Computed values

When a Cl atom (bonded to 3 Rh of the surface) of reacted SiMe2Cl2 (split into C2H6ClSi (on Rh) and Cl (on Rh)) on bare Rh(111) (coverage 1.01 per nm²) is calculated with r2SCAN+rVV10 (remark: other products may be lower), the shortest adsorbate–surface Cl–Rh distance is 2.40 angstrom, the max. Cl-Rh bond length (adsorbate-substrate) is 2.46 angstrom and the height relative to the topmost heavy atom of the surface before adsorption is 1.9 angstrom.